Computed values

Within LAK ΔSCF on r²SCAN geometries, a Ga atom (with a share of the trapped electrons; neighbours O at 1.87, 1.91 and 1.91 Å; nearest metal In at 2.88 Å; 1.59 Å from the defect) at an O vacancy (charge 0; the missing O was bonded to 2 In, 1 Ga and 1 Zn; nearest metals Ga at 1.6 Å, In at 1.9 Å, Zn at 2.0 Å, In at 2.3 Å and In at 3.6 Å) in a-InGaZnO4 (cooling rate 270 K/ps) (remark: not checked against measurements; a learned potential made the glass) is found to have a Ga 2p XPS binding energy shift vs. the mean over Ga atoms in the defect-free film of -0.56 eV.